ScGeS in P4/nmm, #129 by PET-MAD-S 1.6 (machine-learned potential) (remark: without LO-TO splitting) → highest Γ-point phonon frequency 282 1/cm
B₂Al₄AsSb₅ in P3m1, #156 by HSE → calculated smallest direct gap 0.383 eV